Q: What does r2SCAN give for Pb3Si2B6O16 in P-1?
A: The m* of holes at 6° from the a-axis is 2.0 mₑ, the effective hole mass along a direction 8 degrees from the crystallographic b axis is 4.9 mₑ and the effective mass of holes at 5° to the ab-plane normal is 15 mₑ.

Q: What does r2SCAN+rVV10 give for MgHg3Cl8 in R-3m?
A: The hole effective mass in the ab plane is 2.3 mₑ and the c-axis hole mass mh,c is 2.3 mₑ.

Q: What does r2SCAN give for GeN4SnZn2 in #31?
A: The hole effective mass along a is 0.38 mₑ, the c-axis hole mass mh,c is 2.6 mₑ and the effective mass of holes in the b direction is 2.9 mₑ.

Task: estimate the r2SCAN result for CuDyPbSe3 in #62.
Answer: effective mass of holes in the b direction 0.46 mₑ, hole effective mass along a 1.6 mₑ and c-axis hole mass mh,c 2.0 mₑ

Task: estimate the r2SCAN result for BrF2K in #166.
Answer: hole effective mass in the ab plane 3.7 mₑ and c-axis hole mass mh,c 7.1 mₑ

Q: What does r2SCAN+U give for Mn3O8Sr2 in #12?
A: The m* of holes at 4° from the a-axis is 2.8 mₑ, the effective mass of holes in the b direction is 2.9 mₑ and the effective mass of holes at 4° to the ab-plane normal is 12 mₑ.

Q: What does r2SCAN give for iron diboride (FeB2) in #62?
A: The hole effective mass along a is 0.76 mₑ, the c-axis hole mass mh,c is 0.91 mₑ and the effective mass of holes in the b direction is 1.3 mₑ.

Task: estimate the r2SCAN+U result for Cl4InU in #15.
Answer: mh* (6° from c) 8.3 mₑ and effective mass of holes in the b direction 9.6 mₑ

Q: What does r2SCAN+rVV10 give for Ag2BaSe2SiTe2 in #5?
A: The effective mass of holes in the b direction is 0.28 mₑ, the mh* (4° from c) is 0.29 mₑ and the hole effective mass mh* at 4° from the (100) normal is 0.44 mₑ.

Q: What does r2SCAN give for BiFMoO4 in #12?
A: The effective mass of holes in the b direction is 1.2 mₑ, the hole effective mass along a direction 16° from [10−1] is 1.5 mₑ and the hole effective mass along a direction 3° from [101] is 2.2 mₑ.

Task: estimate the r2SCAN+rVV10 result for (C8H6O4)(C4H4N2) in #2.
Answer: hole effective mass along a 0.81 mₑ and effective hole mass along a direction 3 degrees from the crystallographic b axis 9.4 mₑ

Task: estimate the r2SCAN+rVV10 result for Au2BaGeSe2Te2 in #5.
Answer: hole effective mass mh* at 9° from the (100) normal 0.44 mₑ, effective mass of holes in the b direction 0.93 mₑ and mh* (9° from c) 1.6 mₑ

Task: estimate the r2SCAN result for RbCr2RhO8 in C2/m.
Answer: effective mass of holes in the b direction 0.91 mₑ and mh* (2° from c) 32 mₑ

Q: What does r2SCAN give for BiCaF6K in #174?
A: The hole effective mass in the ab plane is 5.5 mₑ and the c-axis hole mass mh,c is 7.9 mₑ.

Q: What does r2SCAN give for NpO10Pu4 in #87?
A: The hole effective mass in the ab plane is 49 mₑ.

Task: estimate the r2SCAN result for KN4ReTh in #11.
Answer: hole effective mass along a 4.4 mₑ and effective mass of holes in the b direction 6.5 mₑ

Task: estimate the r2SCAN+U result for Ca5Co2O12Sc2 in #5.
Answer: effective mass of holes in the b direction 4.6 mₑ, mh* (3° from c) 6.5 mₑ and hole effective mass mh* at 3° from the (100) normal 23 mₑ

Q: What does r2SCAN+U give for Ca2MnCr2O8·2H2O in #2?
A: The hole effective mass along a direction 20° from [111] is 5.8 mₑ, the hole effective mass along a direction 11° from [1−1−1] is 26 mₑ and the hole effective mass along a direction 17° from [01−1] is 46 mₑ.

Task: estimate the r2SCAN+U result for HfMoO6Pa in #163.
Answer: hole effective mass in the ab plane 3.3 mₑ

Q: What does r2SCAN give for RhS6Sc3 in #148?
A: The hole effective mass in the ab plane is 1.1 mₑ and the c-axis hole mass mh,c is 0.93 mₑ.

Q: What does r2SCAN+rVV10 give for K6MgS4 in #186?
A: The hole effective mass in the ab plane is 15 mₑ and the c-axis hole mass mh,c is 2.4 mₑ.

Task: estimate the r2SCAN+rVV10 result for DyGdH2I4 in #187.
Answer: hole effective mass in the ab plane 1.4 mₑ and c-axis hole mass mh,c 0.94 mₑ

Q: What does r2SCAN give for scandium oxysulfide (Sc2O2S) in #194?
A: The hole effective mass in the ab plane is 0.74 mₑ and the c-axis hole mass mh,c is 6.2 mₑ.

Q: What does r2SCAN+rVV10 give for GdRbS3Zn in #63?
A: The hole effective mass along a is 0.40 mₑ, the effective mass of holes in the b direction is 4.3 mₑ and the c-axis hole mass mh,c is 5.6 mₑ.

Q: What does r2SCAN+rVV10 give for ordered ZrI0.5Br2.5 in #38?
A: The hole effective mass along a is 0.099 mₑ and the c-axis hole mass mh,c is 14 mₑ.

Task: estimate the r2SCAN result for lanthanum tetraphosphate (La2P4O13) in #20.
Answer: hole effective mass along a 1.9 mₑ and c-axis hole mass mh,c 20 mₑ

Q: What does r2SCAN+rVV10 give for Cl5LiNpTl in #15?
A: The effective mass of holes in the b direction is 18 mₑ and the hole effective mass along a is 33 mₑ.

Q: What does r2SCAN give for Ag2F8Ti in #164?
A: The hole effective mass in the ab plane is 17 mₑ and the c-axis hole mass mh,c is 0.21 mₑ.

Q: What does r2SCAN+U+rVV10 give for Cl6KMn2Tl in #15?
A: The effective mass of holes at 13° to the ab-plane normal is 8.8 mₑ, the m* of holes at 13° from the a-axis is 17 mₑ and the effective mass of holes in the b direction is 23 mₑ.

Task: estimate the r2SCAN result for K3Zn(NO3)Cl4 in Pnma.
Answer: hole effective mass along a 2.4 mₑ

Q: What does r2SCAN+rVV10 give for C16H28N6O18P4Zn2 in P-1?
A: The effective mass of holes in the [1−10] direction is 21 mₑ.

Q: What does r2SCAN+U give for Bi3LaMn8O20 in #6?
A: The effective mass of holes in the b direction is 6.2 mₑ and the c-axis hole mass mh,c is 13 mₑ.